DFT results

| Compound | Functional | Remark | Shortest interfacial I–Sc bond, adsorbate I to surface Sc [Å] | Shortest interfacial C–Sc bond, adsorbate C to surface Sc [Å] | d_max(C-C) within the adsorbate [Å] | r(C–Si) within the adsorbate [Å] | Longest Si-I bond length in the adsorbate [Å] |
|---|---|---|---|---|---|---|---|
| cyclo[C(CH3)(SiI2)CHCHCHCH] adsorbed on Sc/Si-terminated ScSi(010) (axes c < a < b) | rev-vdW-DF2 | a pose with a barely broken bond is lower; some starts fell apart, so it may be short-lived | 2.93 | 2.78 | 1.54 | 2.03 | 2.78 |